(101) face of α-cristobalite (SiO<sub>2</sub>) bearing 4.9 single silanols (≡Si–OH) per square nanometre, reaction O-Sn(OMe)3* + NH3 → O-Sn(NH2)(OMe)2* + MeOH (co-reactant's ligand exchange; following O-H* + Sn(OMe)4 → O-Sn(OMe)3* + MeOH; the grafted Sn is bonded to one O and one OH of the surface), computational cell spanning 1.63 nm^2
functional: HSE06-D3(BJ)//r²SCAN+rVV10
remark: not checked against measurements
adsorption energy before reaction (negative if bound): -1.08 eV
reaction energy (from the separated reactants to the separated products): 0.29 eV
reaction energy (from the separated reactants to the separated products, at the best site found): 0.03 eV
reaction energy (from the separated reactants to the adsorbed products, before desorption): -0.54 eV
desorption energy of the gaseous product: 0.83 eV